Computed values

atomic O adsorbed on fluorinated anatase TiO2(101), with 5.2 terminal F and 5.2 bridging F per nm², surface coverage 0.86 /nm²
functional: r2SCAN+rVV10
Q$_{Bader}$(adsorbate), net: -0.57 e
shift in the local vacuum level above the surface upon adsorption: -0.03 eV
unsigned net spin moment of the adsorbate by Hirshfeld population analysis: 0.00 μ_B

SiH3SiH2 adsorbed on Ru(0001) precovered with 2.5 acac per nm², 1.59 nm² cell, acac: acetylacetonate
functional: rev-vdW-DF2
remark: an adsorbate has partly split
adsorbate net charge from Bader charge analysis: 0.47 e
adsorption-induced work function shift Δφ: -0.23 eV
harmonic ν$_{max}$ of the adsorbate: 2077 cm^-1